{"formula": "PdNi₃Ge₂Si₂", "sg": "Pm, monoclinic", "case": "-3% axial strain along [100] at fixed cross-section", "xc": "DFT (PBE)", "electronic density of states near the Fermi level (within about 0.2 eV) [states/eV per atom]": 0.304, "strain-induced change in total energy [meV atom⁻¹]": 10.20, "uniaxial stress (tension positive) [GPa]": -7.926}
{"formula": "ScVC2", "sg": "R-3m", "case": "+0.75% biaxial strain in the (0001) plane", "xc": "DFT (PBE)", "electronic density of states near the Fermi level (within about 0.2 eV) [states/eV per atom]": 0.223, "mean Fermi speed [10⁵ m/s]": 3.950, "strain-induced change in total energy [meV atom⁻¹]": 1.298, "mean in-plane stress (negative in compression) [GPa]": 3.245}